{"compound": "Ta3Nb3Sn2", "space_group": "#155", "system": "spin-orbit: if heavy", "method": "Eliashberg theory (on r2SCAN's linear response, with PBEsol's spin-orbit correction)", "superconducting temperature by isotropic Eliashberg theory [K]": 22.0, "superconducting temperature by anisotropic Eliashberg theory in r2SCAN, with any correction for spin-orbit coupling [K]": 20.9, "electron-phonon coupling λ": 2.08, "logarithmic mean energy of the phonons that couple in r2SCAN, with any correction for spin-orbit coupling [meV]": 11.4, "Sommerfeld coefficient γ in r2SCAN, with any correction for spin-orbit coupling [mJ/(mol K²)]": 89.64, "London penetration depth without defects in r2SCAN, with any correction for spin-orbit coupling [nm]": 103}
{"compound": "Ag4ZnP12", "space_group": "#4", "method": "DFT-r2SCAN", "density [g/cm³]": 4.46, "cohesive energy [eV/atom]": 3.23}